Simulation summary

| Crystal | Space group | Method | Remark | Result | measured |
|---|---|---|---|---|---|
| ZnCo₃O₇ | #148 | r²SCAN+U | - | quadrupole coupling size (Co) 167 MHz; highest NQR line (Co) 35.6 MHz | - |
| HfZr₂Ni₂Pd₂As₄ | #6 | r²SCAN | - | formation energy -0.88 eV per atom | - |
| Ti₁₀Si₃Sb₃ | #189 | r²SCAN | - | electrons per atom (filled shells, Sb 5p) 3.7; band centre from the Fermi level (filled shells, Sb 5p) -4.15 eV | - |
| CePuCl₆ | #174 | HSE | - | calculated least direct gap 3.43 eV | - |
| TaRh₅Al₄ | #123 | r²SCAN | - | absorption of a small sphere in water (400 to 700 nm) 17 μm²/μm³; absorption of a small sphere in water (700 to 1350 nm) 4.9 μm²/μm³ | - |
| Na₂BaCeF₈ | #119 | r²SCAN shifted to the HSE06 gap | - | onset of direct absorption at 1 per μm 4.77 eV; calculated onset above band gap 0.06 eV; onset of direct absorption at 10 per μm 4.93 eV; direct absorption at 589 nm 0.00 per μm; efficiency of an ideal solar cell 0.5 μm thick by direct absorption 0.0 % | - |
| MgAu₆Zn₅ | #65 | r²SCAN | - | states at the Fermi level 0.23 per eV per atom | - |
| MnFeAs₄ | #10 | r²SCAN | - | shear modulus 79.7 GPa; Young's modulus 189 GPa; Poisson ratio 0.19; density 6.84 g/cm³; hydrostatic bulk modulus 96.1 GPa; universal anisotropy index 0.90 | - |
| K₃LiCr₂Cl₉ | #164 | r²SCAN with spin–orbit coupling | - | orbital moments (spins along [0.93 −0.93 1], Cr) -0.025 μB; orbital moments (spins along [−0.54 0.54 1], Cr) -0.019 μB | - |
| Sr₂SnO₄ | #138 | r²SCAN | - | mean Bader charge (Sr) 1.60 e; mean Bader charge (Sn) 2.55 e; mean Bader charge (O) -1.44 e | - |
| Sc₃GaS₂ | #71 | r²SCAN | - | calculated band gap 0.00 eV | - |
| PaPt₂Al | #194 | r²SCAN | - | resistivity times mean free path along worst axis 17.1 ×10⁻¹⁶ Ω m² | - |
| RbAuHfTe3 | P21/m | r²SCAN+rVV10 | - | band centre from the valence band top (filled shells, Te 5s) -11.58 eV; electrons per atom (filled shells, Te 5p) 4.6; band centre from the valence band top (filled shells, Te 5p) -3.00 eV | - |
| Li₂NbF₆ | #162 | r²SCAN | - | mean electron effective mass 31.00 electron masses | - |
| NiMn₂O₆ | #162 | r²SCAN+U | - | field gradient Vzz (Ni) -0.16 ×10²¹ V/m²; field gradient's asymmetry (Ni) 0.00; quadrupole coupling size (Ni) 0.626 MHz; highest NQR line (Ni) 0.313 MHz; field gradient Vzz (Mn) 1.70 ×10²¹ V/m²; field gradient's asymmetry (Mn) 0.00 | - |
| Fe₃Cr₂V(PO₄)₆ | #1 | r²SCAN+U | - | formation energy -2.30 eV per atom | - |
| CaIr₄As₁₂ | #204 | r²SCAN | - | states at the Fermi level per eV per atom of its element (Ca 3d) 0.26; states at the Fermi level per eV per atom of its element (Ir 5d) 0.21; states at the Fermi level per eV per atom of its element (As 4s) 0.057; states at the Fermi level per eV per atom of its element (As 4p) 0.23 | - |
| Tb₃AcS₆ | #11 | HSE | 4f levels left out | calculated band gap 1.94 eV | - |
| KPtSn₃ | #107 | r²SCAN | - | reflectance (450 nm) 50 %; reflectance (550 nm) 47 %; reflectance (633 nm) 59 %; reflectance (650 nm) 60 % | - |
| Sr2Ru2Si2C | C2/m | r²SCAN | - | elastic constant (C44) 49.2 GPa; elastic constant (C55) 36.8 GPa; elastic constant (C66) 49.2 GPa; elastic constant (C15) -3.5 GPa; elastic constant (C25) 9.3 GPa; elastic constant (C35) -23.1 GPa | - |
| Y₅Zn₂ | #15 | r²SCAN | - | mean Bader charge (Y) 1.05 e; mean Bader charge (Zn) -2.63 e | - |
| ReBrCl₃ | #12 | r²SCAN+rVV10 shifted to the HSE06 gap | - | refractive index at long wavelengths 2.40; electronic permittivity 5.77; refractive index at 589 nm 2.69; birefringence at long wavelengths 0.419; birefringence at 589 nm 0.664; onset of direct absorption at 1 per μm 2.45 eV | - |
| LaPd₈Cu₄ | #139 | r²SCAN | - | width of hyperbolic range 0.00 eV; mean interband ε2 from 800 to 2500 nm 38 | - |
| V₂O₃ | #1 | r²SCAN+U | - | energy above hull 65 meV/atom; density 5.15 g/cm³ | V2O3 (R-3c): density = 4.87 g/cm³ (293 K) |
| KCN₇ | #14 | r²SCAN | - | formation energy 0.21 eV per atom | - |
| BaSrAuN | #63 | r²SCAN+rVV10 | - | field gradient Vzz (Ba) 11.6 ×10²¹ V/m²; field gradient's asymmetry (Ba) 0.30; quadrupole coupling size (Ba) 66.2 MHz; highest NQR line (Ba) 33.6 MHz; field gradient Vzz (Sr) -10.1 ×10²¹ V/m²; field gradient's asymmetry (Sr) 0.08 | - |
| Ru₂PdGa₃ | #65 | r²SCAN | - | quadrupole coupling size (Pd) 86.3 MHz; highest NQR line (Pd) 25.3 MHz | - |
| V₂RhPt₉ | #123 | r²SCAN | - | plasma frequency 4.14 eV; rms Fermi velocity 3.03 ×10⁵ m/s; resistivity times mean free path 9.81 ×10⁻¹⁶ Ω m²; lowest plasma frequency 3.11 eV; highest plasma frequency 4.57 eV; resistivity times mean free path along best axis 8.22 ×10⁻¹⁶ Ω m² | - |
| C₃H₉Cl₂CuNO₂ | #14 | r²SCAN+rVV10 | - | gap slope with pressure -96.5 meV/GPa; calculated gap slope with log volume 1.39 eV; calculated least direct gap slope with log volume 1.39 eV; log moment slope with log volume 0.03; hydrostatic bulk modulus 14.4 GPa | - |
| Na₂PuHf₂Se₆ | #12 | r²SCAN+rVV10 | - | calculated band gap with spin-orbit coupling 0.00 eV | - |
| Ni2Al5 | P63/mmc | r²SCAN | - | formation energy -0.43 eV per atom | - |
| Ni₂RuIr₂ | #71 | r²SCAN | - | plasma frequency 5.91 eV; rms Fermi velocity 3.74 ×10⁵ m/s; resistivity times mean free path 5.83 ×10⁻¹⁶ Ω m²; lowest plasma frequency 5.20 eV; highest plasma frequency 6.57 eV; resistivity times mean free path along best axis 4.82 ×10⁻¹⁶ Ω m² | - |